Calculated properties

a-InGaZnO (In:Ga:Zn = 4:2:3), O atom (bonded to 2 In and 2 Zn; 2.46 Å from the defect) at an O vacancy holding one H (charge -1; as H on metal; the missing O was bonded to 2 In and 1 Zn; nearest metals In at 1.7 Å, In at 2.1 Å, Zn at 2.1 Å, In at 3.4 Å and In at 3.5 Å) by HSE06 on r2SCAN geometries (remark: such values missed their lab check; a learned potential made the glass; metals trap two of the electrons, and in HSE06 such forms are almost never as stable as charge +1) -> oxygen-17 quadrupolar coupling C_Q 3.14 MHz
amorphous InGaZnO₄ (a-InGaZnO₄), O atom (bonded to 2 Ga and 1 Zn; 3.81 Å from the defect) at an O vacancy (charge 0; the missing O was bonded to 1 In and 3 Zn; nearest metals Zn at 1.6 Å, Zn at 1.8 Å, In at 1.9 Å, Zn at 2.5 Å and Ga at 3.3 Å) by LAK on r2SCAN geometries (remark: such values missed their lab check; a learned potential made the glass) -> oxygen-17 quadrupolar coupling C_Q 4.84 MHz
a-InGaZnO (In:Ga:Zn = 5:1:6), O atom (bonded to 2 In and 2 Zn; 3.27 Å from the defect) at interstitial H (charge -1; as a hydroxyl; nearest metals In at 2.5 Å, In at 2.6 Å, Zn at 2.6 Å, Zn at 2.7 Å and In at 2.9 Å) by LAK on r2SCAN geometries (remark: such values missed their lab check; a learned potential made the glass; it may ionize in a larger cell; metals trap two of the electrons, and in HSE06 such forms are almost never as stable as charge +1; includes a lasting rearrangement of the glass) -> oxygen-17 quadrupolar coupling C_Q -2.89 MHz
a-InGaZnO (In:Ga:Zn = 2:1:1), O atom (bonded to 3 In and 1 Zn; to 2 In and 1 Zn without the defect; 3.43 Å from the defect) at an O vacancy holding one H (charge +1; as H on metal; the missing O was bonded to 1 Ga and 2 Zn; nearest metals Ga at 1.9 Å, Zn at 2.0 Å, Zn at 2.8 Å, Zn at 3.0 Å and Zn at 3.3 Å) by HSE06 on r2SCAN geometries (remark: such values missed their lab check; a learned potential made the glass) -> oxygen-17 quadrupolar coupling C_Q -1.63 MHz
amorphous In₂O₃ (a-In₂O₃), O atom (bonded to 4 In at 2.15 to 2.35 Å) (the higher in coupling of 2 such), defect-free, quenched sample 1 by LAK on r2SCAN geometries (remark: such values missed their lab check; a learned potential made the glass) -> oxygen-17 quadrupolar coupling C_Q 3.41 MHz
amorphous oxide of In and Zn in the atomic ratio 1:1, O atom (bonded to 2 In and 2 Zn; 3.08 Å from the defect) at interstitial H (charge -1; as a hydroxyl; nearest metals In at 2.6 Å, In at 2.6 Å, Zn at 2.7 Å, In at 2.7 Å and In at 2.9 Å) by HSE06 on r2SCAN geometries (remark: such values missed their lab check; a learned potential made the glass; it may ionize in a larger cell; metals trap two of the electrons, and in HSE06 such forms are almost never as stable as charge +1) -> oxygen-17 quadrupolar coupling C_Q 4.30 MHz
amorphous In-Ga-Zn oxide (In:Ga:Zn = 1:3:2), O atom (bonded to 1 In, 1 Ga and 1 Zn at 1.83 to 2.16 Å), defect-free, quenched sample 2 by r2SCAN meta-GGA (remark: such values missed their lab check; a learned potential made the glass) -> oxygen-17 quadrupolar coupling C_Q 4.67 MHz, quadrupole asymmetry parameter η 0.37
a-InGaZnO (In:Ga:Zn = 10:1:1), O atom (bonded to 4 In; 3.53 Å from the defect) at an O vacancy (charge 0; the missing O was bonded to 3 In; nearest metals In at 1.7 Å, In at 2.1 Å, In at 2.1 Å, In at 3.1 Å and In at 3.6 Å) by HSE06 on r2SCAN geometries (remark: such values missed their lab check; a learned potential made the glass) -> oxygen-17 quadrupolar coupling C_Q 3.04 MHz